First-principles data

GaAlNAs in P3m1, C substituting for N, 11.1% C | DFT (PBEsol) | lattice parameter along the a axis 3.540 Å | c-axis length 6.051 Å | doped-site bond distance d_avg, averaged over the 4 nearest neighbours 2.034 Å | relative change in volume per atom -0.426 %
ThTiB4 in No. 65, C_B defect (site 2 of 3), C doping level: 12.5% | DFT (r2SCAN) | lattice parameter along the a axis 7.415 Å | lattice parameter b 9.613 Å | c-axis length 3.747 Å | doped-site bond distance d_avg, averaged over the 3 nearest neighbours 1.833 Å | relative change in volume per atom -2.626 %
ScAlN2 in No. 12, Cd_Al defect, 25% Cd doping, in-plane biaxial strain of +1%, (11-20) orientation (pseudocubic {110}) | DFT (PBE) | lattice parameter along the a axis 5.349 Å | lattice parameter b 3.152 Å | c-axis length 5.300 Å | doped-site bond distance d_avg, averaged over the 6 nearest neighbours 2.259 Å | relative change in volume per atom 3.580 %
rhombohedral SbI3, Zn_Sb defect, Zn doping level: 25% | r2SCAN+D3(BJ) | lattice parameter along the a axis 7.278 Å | c-axis length 20.60 Å | doped-site bond distance d_avg, averaged over the 6 nearest neighbours 2.853 Å | relative change in volume per atom -5.415 %
TaSbO5 in Pm, Ti substituting for Sb, 1 in 4 | DFT (PBE) | lattice parameter along the a axis 3.887 Å | lattice parameter b 3.869 Å | c-axis length 6.829 Å | doped-site bond distance d_avg, averaged over the 6 nearest neighbours 2.000 Å | relative change in volume per atom -0.436 %
K2BaSnO4 in No. 2 | DFT (PBEsol) | lattice parameter along the a axis 3.460 Å | lattice parameter b 6.459 Å | c-axis length 6.499 Å | density 4.784 g/cm3 | mean nearest-neighbour (NN) spacing 2.313 Å | mean nearest-neighbour (NN) distance of potassium for a coordination number of 5 2.703 Å
InGaAlP3 in No. 156, S_P defect (next to 1 Ga and 3 In), substituted fraction x = 1/12 | DFT (PBE) | lattice parameter along the a axis 3.999 Å | c-axis length 9.855 Å | doped-site bond distance d_avg, averaged over the 4 nearest neighbours 2.569 Å | relative change in volume per atom 0.597 %
Mg2HfSiO6 in R3 | DFT (PBEsol) | lattice parameter along the a axis 5.050 Å | c-axis length 13.49 Å